Simulation summary

DFT (r2SCAN) predicts that W3O8 in Cmmm (remark: the magnetic order is undecided) has a max. atomic moment of 0.42 μB, a saturation magnetization of 0.10 T, a modulus of the electron spin polarization P(EF) of 35 % and an energy of the lowest non-ferromagnetic order relative to the ferromagnetic state of -1 meV per magnetic atom.